Simulation summary

r²SCAN predicts that interfacial diffusion of Zr at the Cu(111)/β-Si₃N₄(0001) coincidence interface (matched at 9:1 surface cells, rotated by 0°, Si3N4 strained by -0.3% and -0.3%) (remark: this method missed its lab check; an idealized interface; may depend on the cell's width) has an energy of the Zr–vacancy pair on the Cu lattice sites above the Zr ground-state configuration there of 0.00 eV.